Simulation summary

Q: What does r2SCAN give for a (100) slab of FePd₂Cu intermetallic (~8 Å slab cut parallel to {110} of the tetragonal parent structure, with Ni occupying the outermost Cu sites)?
A: The electron work function is 4.69 eV.

Q: What does PBEsol give for BaRu2Sb2 [Fmmm] (remark: doubtful: it relaxed to a cell whose proportions differ from the given one's by over 8%)?
A: The N(E) within ~0.4 eV of EF is 0.450 states/eV per atom.

Task: estimate the PBEsol+DMFT result for Y₂Cr₂C₃ (yttrium chromium carbide) [C2/m].
Answer: calculated VBM–CBM gap 0.00 eV

Task: estimate the r2SCAN result for a Hf substitutional on Gd (Hf_Gd) in Gd₂SnS₅ (gadolinium tin sulfide) [Pbam] (site fraction 1/8).
Answer: substitution energy 1.98 eV

Q: What does WC give for the (110) surface of CoNiAs (cobalt nickel arsenide) [F-43m] (film 9.5 angstroms in thickness)?
A: The electron work function is 4.62 eV.

Task: estimate the AM05 result for GaPb₁₅S₈Te₈ [Cm].
Answer: calculated energy gap between occupied and unoccupied states 0.000 eV

Q: What does r2SCAN+rVV10 give for a Zn substitutional on Ga (Zn_Ga) (site 3 of 7) in Ga₇P₅Sb₂ [Cm] (site fraction 1/21) (remark: doubtful)?
A: The total spin moment per cell is 0.110 Bohr magnetons and the max. atomic spin moment ms is 0.015 Bohr magnetons.

Q: What does Hartree-Fock give for In₃GaBP₂As₃ [C2] (remark: doubtful: it includes the strain energy of another functional's geometry)?
A: The energy of mixing ΔE_mix (reference states: In₃Ga₂P₂As₃ and In₃B₂P₂As₃, both in space group Imm2) is -6.693 meV per atom.

Q: What does TASK give for a (001) film of BaNiGe (about 8 Å thick (on the ordered crystal's own axes))?
A: The N(E) within ~0.2 eV of EF is 0.562 states/eV per atom.

Q: What does r2SCAN give for neutral antisite Sn on the Pt sublattice (Sn_Pt) (next to 3 Lu and 6 Sn) in LuPtSn intermetallic [P31m] (27-atom supercell)?
A: The average nearest-neighbor outward relaxation at the defect site is 0.113 Å and the maximum host-atom displacement is 0.168 Å.

Q: What does vdW-DF2 give for a S substitutional on O (S_O) in K₂H₂MnOF₅ [P2₁/m] (site fraction 1/4) (remark: not the ground state; doubtful: it includes the strain energy of another functional's geometry)?
A: The substitution energy is 2.73 eV.

Task: estimate the PBEsol result for BaSr₂Cu₃As₃ (barium strontium copper arsenide) [R32].
Answer: polycrystalline longitudinal elastic wave velocity vl 4.419 km s⁻¹, transverse elastic wave velocity in the polycrystal 2.582 km s⁻¹ and Debye temperature derived from elastic moduli 301.5 K

Q: What does r2SCAN give for Al₄Ga₂PN₅ [C2]?
A: The conduction-band effective mass is 0.32 m₀.

Task: estimate the SG4 result for HgZnCdSSe₂ [P1].
Answer: energy of mixing ΔE_mix (reference states: HgZn₂SSe₂ and HgCd₂SSe₂, both in space group Cm) 0.651 meV per atom

Task: estimate the HSE03 result for the (100) surface of Cs₂IrFCl₅ [I4mm] (film 3.6 angstroms in thickness).
Answer: calculated VBM–CBM gap 1.39 eV

Task: estimate the PBEsol result for Cs₂ZnSnTeSe₃ [Cm].
Answer: cell volume per atom 32.6 Å^3/atom

Q: What does PBEsol give for the (010) surface of MoAs₂ (molybdenum diarsenide) [Cmc2₁] (film 11.7 angstroms in thickness)?
A: The electron work function is 4.75 eV.

Q: What does r2SCANh give for Ca substituting for Sc in ScInGe2O7 [C2] (1 in 4)?
A: The calculated maximum bandgap in the neighbourhood of the Fermi energy is 3.737 eV, the calculated energy gap between occupied and unoccupied states is 0.333 eV, the total spin moment per cell is 1 Bohr magnetons and the max. atomic spin moment ms is 0.223 Bohr magnetons.

Task: estimate the SevenNet-0 (machine-learned potential) result for the neutral O interstitial (Oᵢ) in ordered Hf₀.₈Zr₀.₂Se₁.₂Te₀.₈ [P3m1] (45-atom supercell, referenced to the pure elements) (remark: doubtful: it includes the strain energy of another functional's geometry).
Answer: formation enthalpy -2.89 eV

Task: estimate the r2SCAN result for the (100) surface of gadolinium aluminate perovskite [Pnma] (film 5.3 angstroms in thickness).
Answer: max. atomic spin moment ms 6.912 Bohr magnetons

Task: estimate the PET-OMat-S (machine-learned potential) result for Sr₄AgPtPd₆Al₈ [I-42m].
Answer: E_f -0.72 eV/atom

Task: estimate the HSEsol result for the (001) surface of Mg4In4Sn [I4/mmm] (6.6 Å film) (remark: doubtful).
Answer: N(E) within ~0.2 eV of EF 0.397 states/eV per atom

Task: estimate the r2SCAN result for a neutral missing Ir atom (v_Ir) in MgIrAgIn intermetallic [F-43m] (32-atom supercell, referenced to the pure elements) (remark: doubtful).
Answer: formation enthalpy 0.23 eV

Task: estimate the HSE06 result for the (010) surface of ordered Cd₀.₈Zn₀.₂S₀.₆Se₀.₄ [Cm] (film 8.2 angstroms in thickness).
Answer: E_vac − E_CBM 3.89 eV

Q: What does HSE06+D3 give for SnS₂ (tin disulfide) [R-3m]?
A: The cell volume per atom is 23.4 Å^3/atom.

Task: estimate the HISS result for the (100) surface of Zn₂Ge₃O₈ [C2/m] (film 14.4 angstroms in thickness).
Answer: calculated VBM–CBM gap 5.48 eV

Q: What does HSEsol give for the (010) surface of MnFe₃Co intermetallic [Imm2] (film 3.5 angstroms in thickness) (remark: doubtful: the result may owe much to the strain of another method's geometry)?
A: The magnetic moment per atom is 3.02 μB/atom.

Task: estimate the HSE06 result for the (001) surface of CsI4 [P21/c] (15.3 Å film).
Answer: E_vac − E_CBM 3.39 eV

Q: What does PBEsol give for SrAl₂S₄ (strontium thioaluminate) [Cccm]?
A: The E_f is -1.49 eV/atom.

Q: What does PBEsol give for Sc₃Sb₂S [P-3m1]?
A: The compression modulus is 81 GPa.

Task: estimate the HSE06 result for MgSnGeO₃ [Cm].
Answer: strong-absorption edge at α = 10 × 10⁴ cm⁻¹ 3.197 eV, optical reflectance for 589 nm light 15.94 %, real part of the complex refractive index at 589 nm 2.329, 589 nm extinction coefficient 0.000, real part of the complex refractive index at 193 nm 1.787 and 193 nm extinction coefficient 1.212

Q: What does r2SCAN give for Cd4GaP7 [P1] (close pair) (remark: doubtful)?
A: The pairwise interaction energy ΔE_int (positive = repulsive) is -0.006 eV.